Cu₃SbSe₄ [P4̄3m]
functional: r²SCAN
interband ε2 at 0.5 eV: 19
interband ε2 at 0.75 eV: 16
interband ε2 at 1 eV: 7.5
interband ε2 at 1.25 eV: 4.7
interband ε2 at 1.5 eV: 5.1
interband ε2 at 2 eV: 6.6

Al₂CaPd₃ [P6/mmm]
functional: r²SCAN
interband ε2 at 3 eV: 4.3
interband ε2 at 5 eV: 4.9

CrNi₅ [P6̄2m]
functional: r²SCAN
interband ε2 at 3 eV: 16
interband ε2 at 5 eV: 7.6

Co₄LaNaP₄ [P4/mmm]
functional: r²SCAN
interband ε2 at 0.5 eV: 48
interband ε2 at 0.75 eV: 37
interband ε2 at 1 eV: 26
interband ε2 at 1.25 eV: 18
interband ε2 at 1.5 eV: 15
interband ε2 at 2 eV: 14

GaNi₄SbZr₂ [P3̄m1]
functional: r²SCAN
interband ε2 at 0.5 eV: 30
interband ε2 at 0.75 eV: 22
interband ε2 at 1 eV: 28
interband ε2 at 1.25 eV: 18
interband ε2 at 1.5 eV: 13
interband ε2 at 2 eV: 16

Ba3Cd2As4 [C2/m]
functional: r2SCAN+rVV10
interband ε2 at 0.5 eV: 0.91
interband ε2 at 0.75 eV: 0.77
interband ε2 at 1 eV: 1.4
interband ε2 at 1.25 eV: 1.5
interband ε2 at 1.5 eV: 1.6
interband ε2 at 2 eV: 4.9

Cu₂Ga₄Zr₃ [C2/m]
functional: r²SCAN
interband ε2 at 3 eV: 13
interband ε2 at 5 eV: 13

BrCs₂Hg [Cmcm]
functional: r2SCAN+rVV10
interband ε2 at 0.5 eV: 1.9
interband ε2 at 0.75 eV: 2.3
interband ε2 at 1 eV: 3.1
interband ε2 at 1.25 eV: 3.1
interband ε2 at 1.5 eV: 3.2
interband ε2 at 2 eV: 2.2

ordered Ba₀.₇₅Ca₀.₂₅Pd₂ [R3m]
functional: r²SCAN
interband ε2 at 3 eV: 13
interband ε2 at 5 eV: 6.5

ZrAgAu2 [Pmmn]
functional: r²SCAN
interband ε2 at 0.5 eV: 56
interband ε2 at 0.75 eV: 33
interband ε2 at 1 eV: 27
interband ε2 at 1.25 eV: 23
interband ε2 at 1.5 eV: 19
interband ε2 at 2 eV: 19

La₈OP₃Se₄ [R3̄m]
functional: r2SCAN+rVV10
interband ε2 at 3 eV: 4.6
interband ε2 at 5 eV: 6.5

GaMg₂Zn₆ [P3̄m1]
functional: r²SCAN
interband ε2 at 3 eV: 10
interband ε2 at 5 eV: 2.0

Pd₆SeSn₂ [P6̄2m]
functional: r²SCAN
interband ε2 at 3 eV: 10
interband ε2 at 5 eV: 5.8

VMo5Al2 [P-4m2]
functional: r²SCAN
interband ε2 at 0.5 eV: 67
interband ε2 at 0.75 eV: 83
interband ε2 at 1 eV: 63
interband ε2 at 1.25 eV: 51
interband ε2 at 1.5 eV: 37
interband ε2 at 2 eV: 32

Ga₈Ru₃Y₃ [Immm]
functional: r²SCAN
interband ε2 at 0.5 eV: 76
interband ε2 at 0.75 eV: 53
interband ε2 at 1 eV: 39
interband ε2 at 1.25 eV: 24
interband ε2 at 1.5 eV: 24
interband ε2 at 2 eV: 18

C₂CuHf₄In [P6̄m2]
functional: r²SCAN
interband ε2 at 0.5 eV: 36
interband ε2 at 0.75 eV: 31
interband ε2 at 1 eV: 45
interband ε2 at 1.25 eV: 32
interband ε2 at 1.5 eV: 17
interband ε2 at 2 eV: 12

δ-AuSn [P63/mmc]
functional: r²SCAN
interband ε2 at 0.5 eV: 19
interband ε2 at 0.75 eV: 33
interband ε2 at 1 eV: 43
interband ε2 at 1.25 eV: 54
interband ε2 at 1.5 eV: 49
interband ε2 at 2 eV: 21

Cu₃La₂Zn₆ [P6̄2m]
functional: r²SCAN
interband ε2 at 0.5 eV: 96
interband ε2 at 0.75 eV: 60
interband ε2 at 1 eV: 47
interband ε2 at 1.25 eV: 53
interband ε2 at 1.5 eV: 31
interband ε2 at 2 eV: 16

AgAu₇Sr₂ [P4̄m2]
functional: r²SCAN
interband ε2 at 0.5 eV: 67
interband ε2 at 0.75 eV: 47
interband ε2 at 1 eV: 32
interband ε2 at 1.25 eV: 21
interband ε2 at 1.5 eV: 13
interband ε2 at 2 eV: 9.6

La₅P₆Y [C2/m]
functional: r2SCAN+rVV10
interband ε2 at 0.5 eV: 10
interband ε2 at 0.75 eV: 10
interband ε2 at 1 eV: 9.3
interband ε2 at 1.25 eV: 8.5
interband ε2 at 1.5 eV: 8.2
interband ε2 at 2 eV: 8.3

AgSnSr [Pnma]
functional: r²SCAN
interband ε2 at 0.5 eV: 31
interband ε2 at 0.75 eV: 22
interband ε2 at 1 eV: 17
interband ε2 at 1.25 eV: 11
interband ε2 at 1.5 eV: 11
interband ε2 at 2 eV: 16

Ir₂Mg₃Si [Fd3̄m]
functional: r²SCAN
interband ε2 at 3 eV: 23
interband ε2 at 5 eV: 7.0

Au₃Ra₄ [C2/m]
functional: r²SCAN
interband ε2 at 3 eV: 1.4
interband ε2 at 5 eV: 3.9

CoNbNiZn [F4̄3m]
functional: r²SCAN
interband ε2 at 0.5 eV: 16
interband ε2 at 0.75 eV: 21
interband ε2 at 1 eV: 20
interband ε2 at 1.25 eV: 22
interband ε2 at 1.5 eV: 29
interband ε2 at 2 eV: 33